Calculated properties

* initially clean Mo(110) with 10.7 H atoms added per nm², recoil ejection of H from the surface, kick along the outward normal to the H atom, which has 3 H-Mo bonds to the surface and is outermost, 0.84 nm² cell at 0 K, one trajectory after a recoil of 3.305 eV: r²SCAN molecular dynamics magnetisation integrated within the H's atomic spheres at t = 2.2 fs 0.00 μB, magnetisation integrated within the H's atomic spheres at t = 4.75 fs 0.00 μB, magnetisation integrated within the H's atomic spheres at t = 7.53 fs 0.00 μB, magnetisation integrated within the H's atomic spheres at t = 12.43 fs 0.31 μB, magnetisation integrated within the H's atomic spheres at t = 19.59 fs 0.36 μB